DFT results

compound, symmetry, case, method, remark, effective mass of electrons [m₀]
WSSe, "Cm, No. 8", "two-dimensional (2D) nanosheet, number of layers: 1", rev-vdW-DF2, doubtful, 0.33